First-principles data

tetragonal Ta₅As₄ (I4/m)
functional: the Boltzmann equation for a metal (r2SCAN, scaled by Ziman's formula, with PBEsol's spin-orbit correction)
ρ_ph(77 K) from Ziman's formula (r2SCAN, with any SOC correction): 10.05 μΩ cm

tetragonal W₂Ta (I4/mmm), spin-orbit: if heavy
functional: the Boltzmann equation for a metal (r2SCAN, scaled by Ziman's formula, with PBEsol's spin-orbit correction)
ρ_ph(77 K) from Ziman's formula (r2SCAN, with any SOC correction): 0.78 μΩ cm

1T-platinum ditelluride
functional: the Boltzmann equation for a metal (r2SCAN, scaled by Ziman's formula, with PBEsol's spin-orbit correction)
ρ_ph(77 K) from Ziman's formula (r2SCAN, with any SOC correction): 7.31 μΩ cm

tetragonal Ga₃Ta₅ (I4/mcm)
functional: the Boltzmann equation for a metal (r2SCAN, scaled by Ziman's formula, with PBEsol's spin-orbit correction)
ρ_ph(77 K) from Ziman's formula (r2SCAN, with any SOC correction): 10.36 μΩ cm